Computed values

## amorphous InGaZnO4 (cooled at 270 K/ps), O atom (neighbours Ga at 1.92 Å (which has 4 O), In at 2.19 Å (3 O), In at 2.34 Å (5 O), In at 2.40 Å (6 O); 2.75 Å from the defect) at an O vacancy holding one H (charge 0; as H on metal; the missing O was bonded to 2 In and 2 Zn; nearest metals Zn at 1.9 Å, In at 2.0 Å, In at 2.5 Å, Zn at 2.8 Å and In at 3.5 Å)
r²SCAN results
remark: a learned potential made the glass; this form is never the stable one in HSE06
spin-up minus spin-down s-electron count in the atomic PAW sphere: 0.003 electrons
p-electron spin moment of the atom within its PAW sphere: 0.053 electrons